DFT results

- hexagonal GaAl2C (10-10) surface [P63/mmc], 10.6 Å thin film: r2SCAN mean distance to the nearest neighbour 2.169 Å, distance between the film's outermost nuclei 9.049 Å, shortest distance between two atoms 1.994 Å
- Mg5Ta3N8 [R-3m], neutral N vacancy (next to 3 Mg and 3 Ta), 32-atom cell, from the pure elements: PET-OMat-S (machine-learned potential) formation energy 3.82 eV
- NaAuS [P63/mmc]: r2SCAN lattice constant a 4.234 Å, lattice constant c 7.974 Å
- monoclinic La2PdGe2 [C2/m]: PBEsol bulk modulus 70 GPa